DFT results

Q: What does DFT (r2SCAN) give for hexagonal Ag₂Ti [P6/mmm]?
A: The real part of the dielectric constant at a wavelength of 633 nm is -12 and the imaginary dielectric function ε_2(633 nm) is 19.

Task: estimate the DFT (r2SCAN) result for tetragonal Ir₂Hf₂Mg [P4/mbm].
Answer: Fermi-level DOS projected onto Hf 5d orbitals (per eV per Hf atom) 0.69 and Fermi-level DOS projected onto Ir 5d orbitals (per eV per Ir atom) 0.29

Task: estimate the r2SCAN+U result for LuMnO3 [P63cm].
Answer: lutetium 5d occupation number per atom 1.2, Lu 5d-band center vs. VBM (occupied states) -3.50 eV, lutetium 4f occupation number per atom 14, Lu 4f-band center vs. VBM (occupied states) -2.08 eV, manganese 3d occupation number per atom 4.9 and Mn 3d-band center vs. VBM (occupied states) -3.22 eV

Q: What does hybrid DFT (HSE06) give for CsNa2PSe4 [I-42m]?
A: The calculated smallest direct gap is 2.75 eV and the calculated electronic band gap E_g with SOC included is 2.70 eV.

Task: estimate the r2SCAN shifted to the HSE06 gap result for monoclinic GaAg₂NaF₈ [C2/m].
Answer: refractive index at 589 nm in a direction 29° from the a axis 1.54, 589 nm refractive index along an indicatrix axis inclined at 30° to b 1.79 and n(589 nm) at 45° from c 1.82

Q: What does DFT (r2SCAN) give for hexagonal Ga₄Au₆La [P6̄m2]?
A: The density of states at the Fermi level with spin-orbit coupling is 0.35 per eV per atom.

Q: What does DFT (r2SCAN) give for monoclinic Ni₄BP [C2/c]?
A: The unscreened Drude plasma energy is 4.10 eV, the minimum unscreened plasma energy over polarizations is 3.82 eV, the lowest-energy plasmon is 20.82 eV, the −ε′/ε″ (633 nm) is 0.12, the total solar absorptance of an opaque surface is 43 % and the daylight transmission at 10 nm thickness is 27 %.

Task: estimate the DFT (r2SCAN) result for trigonal MnNiSe₂ [P3̄m1].
Answer: elastic tensor component C11 136 GPa, elastic tensor component C12 57.7 GPa, elastic tensor component C13 52.4 GPa, elastic tensor component C33 135 GPa, elastic tensor component C44 35.1 GPa and elastic tensor component C14 0.0 GPa